Within HSE06 hybrid DFT, a (001)-oriented surface of NpSi [Cmcm] (17.0 Å slab) (remark: doubtful: it includes the strain energy of another functional's geometry) is found to have a surface energy σ of 1.3 J m⁻².
Within DFT (PBEsol), a (10-10)-oriented surface of CuZr6Te2 [P-62m] (6.6 Å slab) is found to have a surface energy σ of 1.4 J m⁻².